| compound | symmetry | case | functional | density of states within about 0.2 eV of the Fermi level [states/eV per atom] |
|---|---|---|---|---|
| Hf2Zr3C5 | C2/m | (100) surface, 4.7 Å film | r2SCAN | 0.820 |
| rhombohedral ZrVCN | R3̄m, #166 | (112̄0)-oriented surface, 7.7 Å thick film | r2SCAN | 0.486 |